Calculated properties

Formula & System & Theory & Remark & ⟨d$_M$–NH⟩ for surface μ_2-NH [Å] & Average Bader charge on surface NH groups coordinated to 2 metal atoms [e] & ⟨d$_M$–NH⟩ for surface μ_3-NH [Å] & Average Bader charge on surface NH groups coordinated to 3 metal atoms [e] & Mean surface M–(μ_2-O) bond distance [Å] & Mean net Bader charge of surface O coordinated to 2 metal atoms [e] \\
\hline
substrate-free GeO$_2$ film (tetragonal rutile, P42/mnm) with (101) orientation and 6 layers of cations & 2×1 periodicity, 2 × (oxygen exchanged for NH) on each of the two faces per 46 Å² cell & r2SCAN+rVV10 & not checked against measurements & 1.81 & -1.02 & 1.95 & -1.02 & 1.76 & -1.26 \\